Simulation summary

Compound & System & Theory & Result \\
\hline
C$_{6}$H$_{5}$O$_{3}$⁻(aq) & singlet; ligand, in any protonation state: maltolate & ωB97M-V/SMD//B3LYP-D4 with no outer waters & HOMO energy -7.377 eV; LUMO energy (may be a diffuse state) 1.090 eV; continuum solvation energy -294.1 kJ/mol; dipole moment (about the center of mass) 13.27 D \\
[In(C$_{2}$H$_{4}$NO$_{2}$)(H$_{2}$O)$_{4}$]2+ in water & octahedral, singlet, ligand bound by 1 amine N and 1 carboxyl O; ligand, in any protonation state: glycinate & ωB97M-V/SMD//B3LYP-D4 with no outer waters & HOMO energy -10.420 eV; LUMO energy (may be a diffuse state) -0.039 eV; continuum solvation energy -1083.1 kJ/mol; dipole moment (about the center of mass) 22.48 D \\
[TiO(C$_{7}$H$_{3}$NO$_{4}$)(H$_{2}$O)$_{3}$] in water & pentagonal bipyramidal, singlet, ligand bound by 2 carboxyl O and 1 ring N; ligand, in any protonation state: dipicolinate & ωB97M-V/SMD//B3LYP-D4 with no outer waters & HOMO energy -10.198 eV; LUMO energy (may be a diffuse state) -0.113 eV; continuum solvation energy -201.7 kJ/mol; dipole moment 11.33 D \\
aqueous-phase C$_{4}$H$_{6}$O$_{4}$ & singlet, protonated at carboxyl O ×2; ligand, in any protonation state: succinate & ωB97M-V/SMD//B3LYP-D4 with no outer waters & HOMO energy -10.773 eV; LUMO energy (may be a diffuse state) 0.900 eV; continuum solvation energy -56.7 kJ/mol; dipole moment 3.19 D \\
aqueous [Ag(C2H8N2)(H2O)2]⁺ & roughly tetrahedral, singlet, ligand bound by 2 amine N; ligand, in any protonation state: ethylenediamine & ωB97M-V/SMD//B3LYP-D4 with no outer waters & HOMO energy -8.840 eV; LUMO energy (may be a diffuse state) 0.465 eV; continuum solvation energy -244.3 kJ/mol; dipole moment (about the center of mass) 2.27 D \\
aqueous [Zn(C6H4O2)2]²⁻ & distorted tetrahedral, singlet, ligand bound by 4 phenolic O; ligand, in any protonation state: catecholate & ωB97M-V/SMD//B3LYP-D4 with no outer waters & HOMO energy -7.042 eV; LUMO energy (may be a diffuse state) 1.005 eV; continuum solvation energy -694.6 kJ/mol; dipole moment (about the center of mass) 0.04 D \\
aqueous [Bi(NH3)3(H2O)3]³⁺ & roughly octahedral, singlet & ωB97M-V/SMD//B3LYP-D4 with no outer waters & HOMO energy -11.229 eV; LUMO energy (may be a diffuse state) 0.376 eV; continuum solvation energy -1853.4 kJ/mol; dipole moment (about the center of mass) 8.16 D \\
aqueous [Co(OH)4(H2O)2]⁻ & octahedral, singlet & ωB97M-V/SMD//B3LYP-D4 with no outer waters & HOMO energy -9.471 eV; LUMO energy (may be a diffuse state) 0.800 eV; continuum solvation energy -356.6 kJ/mol; dipole moment (about the center of mass) 4.70 D \\
[Zn(C$_{2}$H$_{7}$NO)(H$_{2}$O)$_{4}$]2+ in water & octahedral, singlet, ligand bound by 1 alcohol OH and 1 amine N, protonated at coordinated alcohol O; ligand, in any protonation state: ethanolamine & ωB97M-V/SMD//B3LYP-D4 with no outer waters & HOMO energy -10.815 eV; LUMO energy (may be a diffuse state) 0.372 eV; continuum solvation energy -858.6 kJ/mol; dipole moment (about the center of mass) 5.80 D \\
aqueous [Fe(NH2OH)2(H2O)4]³⁺ & octahedral, sextet, ligand bound by 2 O on N, protonated at amine N ×2; ligand, in any protonation state: hydroxylamine & ωB97M-V/SMD//B3LYP-D4 with no outer waters & HOMO energy -11.239 eV; LUMO energy (may be a diffuse state) -1.767 eV; continuum solvation energy -1799.4 kJ/mol; dipole moment (about the center of mass) 6.10 D \\
[Co(C$_{2}$H$_{3}$O$_{2}$)(H$_{2}$O)$_{5}$]+ in water & octahedral, quartet, ligand bound by 1 carboxyl O; ligand, in any protonation state: acetate & ωB97M-V/SMD//B3LYP-D4 with no outer waters & HOMO energy -10.037 eV; LUMO energy (may be a diffuse state) 0.465 eV; continuum solvation energy -367.7 kJ/mol; dipole moment (about the center of mass) 15.59 D \\
[ZrCl$_{2}$(OH)$_{2}$(H$_{2}$O)$_{2}$] in water & dist. oct., spin mult. 1 & ωB97M-V/SMD//B3LYP-D4 with no outer waters & HOMO energy -10.283 eV; LUMO energy (may be a diffuse state) 0.486 eV; continuum solvation energy -161.7 kJ/mol; dipole moment 14.02 D \\